ordered Sc2Se0.5Te2.5 (R-3m) / optB88-vdW / heat of formation: -1.37 eV/atom
CaPt4Zr (F-43m) / PET-OMat-S (machine-learned potential) / heat of formation: -0.83 eV/atom
Ga6InP2Sb5 (R3m) / SevenNet-l3i5 (machine-learned potential) / heat of formation: -0.14 eV/atom
Al4CoNi3 (R3) / DFT-LDA (remark: doubtful: it includes the strain energy of another functional's geometry) / heat of formation: -0.61 eV/atom
BiIn3Se3Te3, sheet / r2SCAN meta-GGA / heat of formation: -0.45 eV/atom
NbMoN2 (P-6) / DFT-LDA (remark: doubtful: it includes the strain energy of another functional's geometry) / heat of formation: -1.33 eV/atom
HfSi2N4 (P21/m) / PET-OMat-S (machine-learned potential) / heat of formation: -1.20 eV/atom
AuCuSb2 (P-3m1) / DFT (PBE) / heat of formation: -0.03 eV/atom
CuRhAl (P3m1) / DFT (PBEsol) / heat of formation: -0.27 eV/atom
ordered MgS0.25Se0.5Te0.25 (Cm) / DFT (PBEsol) / heat of formation: -1.15 eV/atom
InTe (P63/mmc) / PBE+D3(BJ) / heat of formation: -0.27 eV/atom [observed: InTe (I4/mcm): formation enthalpy -17.2 kcal/mol, or -0.373 eV/atom (298 K)]
ordered AgAuTe0.5Se0.5 (Amm2) / vdW-DF / heat of formation: 0.07 eV/atom